Within TM, tetragonal Sc3HfAg4 intermetallic in No. 139 (50% unlike-species pairs, I4/mmm ordering) (remark: doubtful: it includes the strain energy of another functional's geometry) is found to have a formation energy of -0.1 eV/atom.
cubic NbPt intermetallic in No. 221 was studied in HSE06, where its formation energy equals -0.3 eV/atom.
monoclinic PdPt2Ni4 intermetallic in No. 12 was studied in GGA-PBEsol, where its formation energy equals 0.0 eV/atom.
WIrNi2Ge2 in P4mm was studied in r²SCAN, where its formation energy equals 0.0 eV/atom.
rhombohedral Au4Ag3In3Sn2 intermetallic in No. 160 was studied in LDA (remark: doubtful: it includes the strain energy of another functional's geometry), where its formation energy equals 0.0 eV/atom.
monoclinic titanium vanadium boride (TiVB6) in No. 8 was studied in MACE-MPA-0 (machine-learned potential), where its formation energy equals -0.5 eV/atom.
tetragonal PtCd8 intermetallic in No. 139 was studied in HSE06, where its formation energy equals -0.1 eV/atom.
orthorhombic ordered CdSe0.25S0.25Te0.5 in No. 39 was studied in WC (remark: doubtful: it includes the strain energy of another functional's geometry), where its formation energy equals -0.5 eV/atom.